Calculated properties

## reaction RhCp(CO)2* → Rh(CO)2* + (Cp)* on Rh(111) precovered with 5.1 H per nm², in-plane cell area 1.57 nm²
harmonic transition-state theory on rev-vdW-DF2 results
remark: this method missed its lab check on clean surfaces' barriers; only an estimate, as no saddle converged; may be too fast, as any rise to the separated fragments isn't counted; DFT didn't follow the whole path
log10 of the forward rate constant in s⁻¹ (200 °C): 7.7
log10 of the forward rate constant in s⁻¹ (300 °C): 8.6
log10 of the forward rate constant in s⁻¹ (400 °C): 9.2
log10 of the reaction probability per collision from the gas (300 °C, if the layer doesn't block it): 0.0

## the reaction Ti(N(CH3)2)2* + H* → Ti(N(CH3)2)* + HN(CH3)2* on Si-terminated C54-TiSi2(111)
harmonic transition-state theory on RPBE//rev-vdW-DF2 results
remark: the saddle is only one stage's, and another may be higher; DFT didn't follow the whole path
log10 of the forward rate constant in s⁻¹ (200 °C, per site at unit coverages): 3.4
log10 of the forward rate constant in s⁻¹ (300 °C, per site at unit coverages): 5.3
log10 of the forward rate constant in s⁻¹ (400 °C, per site at unit coverages): 6.6
log10 of the backward rate constant in s⁻¹ (300 °C, per site at unit coverages): 2.5

## CH₂C(a) → CH₂(a) + C(a) on the molybdenum (321) surface
harmonic transition-state theory on optB88-vdW//rev-vdW-DF2 results
remark: the same calculation in rev-vdW-DF2 missed its lab check on barriers
log10 of the forward rate constant in s⁻¹ (200 °C): 2.3
log10 of the forward rate constant in s⁻¹ (300 °C): 4.3
log10 of the forward rate constant in s⁻¹ (400 °C): 5.8
log10 of the backward rate constant in s⁻¹ (300 °C, per site at unit coverages): 5.2

## the reaction AlClI2* → AlClI* + I* on Al/Co-terminated CoAl(110)
harmonic transition-state theory on rev-vdW-DF2 results
remark: this method missed its lab check on barriers; an adsorbate has partly split
log10 of the forward rate constant in s⁻¹ (200 °C): 10.9
log10 of the forward rate constant in s⁻¹ (300 °C): 11.2
log10 of the forward rate constant in s⁻¹ (400 °C): 11.4

## bond scission of adsorbed RuF₅ that gives RuF₄* and F* on ruthenium (0001)
harmonic transition-state theory on rev-vdW-DF2 results
remark: this method missed its lab check on barriers
log10 of the forward rate constant in s⁻¹ (200 °C): 10.3
log10 of the forward rate constant in s⁻¹ (300 °C): 10.8
log10 of the forward rate constant in s⁻¹ (400 °C): 11.2
log10 of the backward rate constant in s⁻¹ (300 °C, per site at unit coverages): 6.7
log10 of the reaction probability per collision from the gas (300 °C): 0.0

## bond cleavage in adsorbed SiClOC(CH₃)(CHC(CH₃)(O)) yielding the adsorbates SiOC(CH₃)(CHC(CH₃)(O)) and Cl on the Si-terminated (011) facet of the MnP-type phase of RhSi (cell edges b < a < c)
harmonic transition-state theory on RPBE//rev-vdW-DF2 results
log10 of the forward rate constant in s⁻¹ (200 °C): 8.8
log10 of the forward rate constant in s⁻¹ (300 °C): 9.5
log10 of the forward rate constant in s⁻¹ (400 °C): 10.0
log10 of the backward rate constant in s⁻¹ (300 °C, per site at unit coverages): 11.8

## reaction Al(CH3)2(Cp)* → Al(CH3)2* + (Cp)* on Al-terminated Al3Ta(110)
harmonic transition-state theory on RPBE//rev-vdW-DF2 results
remark: the barrier may be far too high, as the path may not begin at the reactant's lowest pose
log10 of the forward rate constant in s⁻¹ (200 °C): 10.3
log10 of the forward rate constant in s⁻¹ (300 °C): 10.9
log10 of the forward rate constant in s⁻¹ (400 °C): 11.3
log10 of the backward rate constant in s⁻¹ (300 °C, per site at unit coverages): 7.5
log10 of the reaction probability per collision from the gas (300 °C): -7.4

## SiIN(C(CH₃)(NCH₃))(CH₃)* → Me-amd* + SiI* on the Si-terminated CoSi₂(111) surface, Me-amd: N,N'-dimethylacetamidinate
harmonic transition-state theory on r2SCAN+rVV10//rev-vdW-DF2 results
remark: the same calculation in rev-vdW-DF2 missed its lab check on barriers
log10 of the forward rate constant in s⁻¹ (200 °C): 0.7
log10 of the forward rate constant in s⁻¹ (300 °C): 2.7
log10 of the forward rate constant in s⁻¹ (400 °C): 4.2
log10 of the backward rate constant in s⁻¹ (300 °C, per site at unit coverages): 1.8

## reaction cyclo[C(CH3)(O)CHCHCHCH]* → (MeCp)* + O* on Ir(211)
harmonic transition-state theory on optB88-vdW//rev-vdW-DF2 results
remark: the same calculation in rev-vdW-DF2 missed its lab check on barriers
log10 of the forward rate constant in s⁻¹ (200 °C): 2.2
log10 of the forward rate constant in s⁻¹ (300 °C): 4.2
log10 of the forward rate constant in s⁻¹ (400 °C): 5.5
log10 of the backward rate constant in s⁻¹ (300 °C, per site at unit coverages): -4.4

## elementary step MoO(OH)* + * → MoO* + OH* on Si-terminated Mo₅Si₃(110)
harmonic transition-state theory on r2SCAN+rVV10//rev-vdW-DF2 results
remark: the same calculation in rev-vdW-DF2 missed its lab check on barriers; only an estimate, as no saddle converged
log10 of the forward rate constant in s⁻¹ (200 °C): 7.2
log10 of the forward rate constant in s⁻¹ (300 °C): 8.2
log10 of the forward rate constant in s⁻¹ (400 °C): 8.9
log10 of the backward rate constant in s⁻¹ (300 °C, per site at unit coverages): 11.0

## reaction cyclo[CH(SiCl₂)CHCHCHCH]* → cyclo[CH(SiCl)CHCHCHCH]* + Cl* on Si-terminated Mo₃Si(110)
harmonic transition-state theory on r2SCAN+rVV10//rev-vdW-DF2 results
remark: the same calculation in rev-vdW-DF2 missed its lab check on barriers
log10 of the forward rate constant in s⁻¹ (200 °C): 6.4
log10 of the forward rate constant in s⁻¹ (300 °C): 7.5
log10 of the forward rate constant in s⁻¹ (400 °C): 8.3
log10 of the backward rate constant in s⁻¹ (300 °C, per site at unit coverages): 10.3

## NH* + O* → OH* + N* step on the Si-terminated (112) facet of tetragonal MoSi₂
harmonic transition-state theory on rev-vdW-DF2 results
remark: this method missed its lab check on barriers
log10 of the forward rate constant in s⁻¹ (200 °C, per site at unit coverages): 7.0
log10 of the forward rate constant in s⁻¹ (300 °C, per site at unit coverages): 8.1
log10 of the forward rate constant in s⁻¹ (400 °C, per site at unit coverages): 8.9